Si(111) with one F bonded to every outermost Si atom, etch step (*Si)3Si• + BCl3(g) → (*Si)3SiCl + BCl2(g) (the dangling bond taking Cl from BCl3), periodic surface cell, 1.15 nm² in area
functional: r²SCAN+rVV10
zero-point correction to the activation barrier (from the adsorbed state): -0.04 eV
zero-point correction to the transition-state energy (relative to the separated reactants): -0.03 eV
zero-point correction to the adsorption energy before reaction: 0.01 eV
zero-point correction to the reaction energy (from the separated reactants to the separated products): -0.04 eV

α-cristobalite SiO2(101) with 4.9 single silanols per nm², etch step (*O)2SiF2 + HCl(g) → (*O)SiClF2 + *OH (HCl breaking the Si-O back bond; once the site has reacted with 1 HF), 1.63 nm² cell
functional: r²SCAN+rVV10
zero-point correction to the activation barrier (from the adsorbed state): -0.04 eV
zero-point correction to the transition-state energy (relative to the separated reactants): 0.02 eV
zero-point correction to the adsorption energy before reaction: 0.06 eV
zero-point correction to the reaction energy (from the separated reactants to the product): 0.13 eV